LaYInGa in F-43m, (110) surface, 5.3 Å film by rMS-RPBEl => electron work function 2.9 eV
PbZnTe2, neutral vacant Pb site in a sheet, 36 atoms per supercell by PBEsol => computed largest gap near E_F 0.950 eV, computed energy gap between occupied and unoccupied states 0.000 eV